ZrWGe4 (P2), +1.5% biaxial strain parallel to (001), zero out-of-plane strain
functional: PET-MAD-S 1.6 (machine-learned potential)
ΔE vs. the undeformed cell: 7.624 meV atom⁻¹
mean biaxial stress (tension positive): 4.757 GPa

W3MoC4 (Amm2), +2.25% uniaxial strain parallel to [100]
functional: MACE-MPA-0 (machine-learned potential)
ΔE vs. the undeformed cell: 9.304 meV atom⁻¹
uniaxial stress (+ tensile, − compressive): 12.74 GPa

SiCO4 (P2), +4.5% biaxial strain parallel to (001), zero out-of-plane strain
functional: DFT (PBEsol)
ΔE vs. the undeformed cell: 27.35 meV atom⁻¹
mean biaxial stress (tension positive): 9.560 GPa

AlB3N4 (P-43m), +4.5% uniaxial strain along [111]
functional: DFT (PBE)
ΔE vs. the undeformed cell: 25.58 meV atom⁻¹
uniaxial stress (+ tensile, − compressive): 24.28 GPa

Ag4ClI3 (P3m1), +2% [11-20] uniaxial strain, lateral dimensions fixed
functional: PET-MAD-S 1.6+D3(BJ) (machine-learned potential)
ΔE vs. the undeformed cell: 1.057 meV atom⁻¹
uniaxial stress (+ tensile, − compressive): 0.578 GPa

Si2N2O (Cmc21), -1% biaxial strain in the (100) plane
functional: DFT (PBEsol)
ΔE vs. the undeformed cell: 2.221 meV atom⁻¹
mean biaxial stress (tension positive): -2.714 GPa

SnPtS2Se2 (Pm), +2.4% uniaxial strain along [010]
functional: PBE+D3(BJ)
ΔE vs. the undeformed cell: 4.074 meV atom⁻¹
uniaxial stress (+ tensile, − compressive): 2.580 GPa

Fe6CoPt (P4/mmm), -2.4% uniaxial strain parallel to [110]
functional: EAM (force field)
ΔE vs. the undeformed cell: 2.686 meV atom⁻¹
uniaxial stress (+ tensile, − compressive): -3.030 GPa

LaIrIn5 (P4/mmm), ε_biax = +1.6% in the (001) plane
functional: PET-MAD-S 1.6 (machine-learned potential)
ΔE vs. the undeformed cell: 3.999 meV atom⁻¹
mean biaxial stress (tension positive): 1.637 GPa

Sn2STe (Cm), -3% uniaxial strain along [100], other dimensions held
functional: DFT (PBEsol)
ΔE vs. the undeformed cell: 7.656 meV atom⁻¹
uniaxial stress (+ tensile, − compressive): -3.085 GPa

Ag3CuIn8 (C222), -2.4% uniaxial strain parallel to [100]
functional: PET-OMat-S (machine-learned potential)
remark: doubtful: it relaxed to a cell whose proportions differ from the given one's by over 8%
ΔE vs. the undeformed cell: 0.998 meV atom⁻¹
uniaxial stress (+ tensile, − compressive): -0.495 GPa

LaYO3 (P3m1), -2.25% uniaxial strain parallel to [1-100]
functional: DFT (PBE)
ΔE vs. the undeformed cell: 0.926 meV atom⁻¹
uniaxial stress (+ tensile, − compressive): -1.039 GPa

FeGa3 (P42/mnm), +2.4% biaxial strain in the (001) plane
functional: DFT (r2SCAN)
ΔE vs. the undeformed cell: 10.59 meV atom⁻¹
mean biaxial stress (tension positive): 4.471 GPa

Zn2AsBr (P3m1), ε_biax = +3% in the (11-20) plane
functional: DFT (LDA)
ΔE vs. the undeformed cell: 6.185 meV atom⁻¹
mean biaxial stress (tension positive): 1.573 GPa

TaIrCo2 (P4/mmm), [110]–[001] shear strain: +1.12%
functional: PET-OMat-S (machine-learned potential)
ΔE vs. the undeformed cell: 0.983 meV atom⁻¹
shear stress component: 2.123 GPa

MgSnAs2 (R3m), -4.5% uniaxial strain parallel to [0001]
functional: MACE-MPA-0 (machine-learned potential)
ΔE vs. the undeformed cell: 8.397 meV atom⁻¹
uniaxial stress (+ tensile, − compressive): -2.085 GPa

HfAlC2 (R-3m), ε_biax = +1% in the (0001) plane
functional: MACE-MPA-0 (machine-learned potential)
ΔE vs. the undeformed cell: 3.235 meV atom⁻¹
mean biaxial stress (tension positive): 4.527 GPa

In2GaAlN4 (I-4), [100]–[001] shear strain: +3%
functional: SevenNet-0 (machine-learned potential)
ΔE vs. the undeformed cell: 4.087 meV atom⁻¹
shear stress component: 3.249 GPa

MgZn3O4 (Pmm2), +0.8% uniaxial strain parallel to [100]
functional: DFT (PBE)
ΔE vs. the undeformed cell: 0.260 meV atom⁻¹
uniaxial stress (+ tensile, − compressive): 0.925 GPa

Ti2TaNbO8 (Pm), ε_biax = +0.8% in the (100) plane
functional: DFT (PBEsol)
ΔE vs. the undeformed cell: 1.013 meV atom⁻¹
mean biaxial stress (tension positive): 1.986 GPa

Ba2SnTiO6 (P4/mmm), -0.5% uniaxial strain parallel to [100]
functional: DFT (PBEsol)
ΔE vs. the undeformed cell: 0.298 meV atom⁻¹
uniaxial stress (+ tensile, − compressive): -1.252 GPa

1T-SnS2, ε_biax = +0.8% in the (0001) plane
functional: MACE-MPA-0+D3(BJ) (machine-learned potential)
ΔE vs. the undeformed cell: 1.576 meV atom⁻¹
mean biaxial stress (tension positive): 1.395 GPa

Ir5B4 (P6_3/mmc), ε_biax = +3% in the (0001) plane
functional: PET-OMAD-S (machine-learned potential)
ΔE vs. the undeformed cell: 17.32 meV atom⁻¹
mean biaxial stress (tension positive): 8.847 GPa

zinc-blende GaAs (F-43m), ε_biax = -1.5% in the (001) plane
functional: PBE+D3(BJ)
ΔE vs. the undeformed cell: 3.762 meV atom⁻¹
mean biaxial stress (tension positive): -1.770 GPa